| compound | symmetry | system | theory | remark | result |
|---|---|---|---|---|---|
| Bi2Se3 | - | sheet, two layers, parallel, Se over a deeper Se | PBE+D3(BJ) | - | EA 5.1 eV |
| BiSbSeTe2 | - | atomically thin sheet, two layers, turned 180°, Te over Se | PBE+D3(BJ) | - | calculated band gap 0.5 eV |
| ScSbSe2Te | - | sheet, two layers, parallel, Te over Se | PBE+D3(BJ) | doubtful | ionisation energy 3.9 eV |
| MoWS3Se | #156 | 1 + 1 superlattice | PBE0@PBE | - | calculated band gap 1.9 eV |
| GeSe | - | atomically thin sheet, two layers, parallel, Ge over Ge | DFT (LDA) | - | calculated Eg^dir 1.852 eV |
| ordered Al0.5Ga0.5N | #156 | 2 + 2 superlattice | HSE06@PBE | - | calculated band gap 3.9 eV |
| YAgSn | #186 | - | DFT (LDA) | - | near-Fermi-level density of states (DOS, window half-width ≈ 0.4 eV) 0.209 states/eV per atom |
| Ta6SnSb | #210 | 2 + 2 superlattice | DFT (LDA) | - | calculated band gap 0.0 eV |
| PbI2 | - | atomically thin sheet, two layers, turned 180°, I over a deeper I | HSEsol | - | ionisation energy 6.9 eV |
| Pt2NiPdGe4 | #6 | 1 + 1 superlattice | PET-OMat-S (machine-learned potential) | - | G_VRH 45.68 GPa; Young's modulus E in the Hill approximation 122.8 GPa; Γ-point frequency of the computational cell's topmost phonon branch 246.8 cm^-1; Hill-averaged Poisson ratio 0.344; speed of sound (longitudinal, polycrystalline) 4.186 km s⁻¹; polycrystalline transverse sound velocity 2.043 km s⁻¹ |
| cubic Laves phase SrPd2 | - | - | DFT-r2SCAN | - | near-Fermi-level density of states (DOS, window half-width ≈ 0.4 eV) 0.393 states/eV per atom |
| In4P2SbAs | #25 | 2 + 2 superlattice | PET-MAD-S 1.6 (machine-learned potential) | - | formation energy per atom -0.3 eV/atom |